According to DFT-r2SCAN, monoclinic W2Ni3Ir4 intermetallic (space group C2/m) has a formation enthalpy of -0.19 eV/atom.
At the DFT-r2SCAN level, tetragonal La2TiAu3Ge4 (lanthanum titanium gold germanide) (space group P-4m2) shows a Curie point of 142 K, a mean-field estimate of the ordering temperature of 255 K, a Curie–Weiss temperature of 255 K and a spin wave (SW) bandwidth WSW of 181 meV.